Cu1 Sc3 Se1 [Cmcm] / r²SCAN / Fermi-level density of states: 0.57 per eV per atom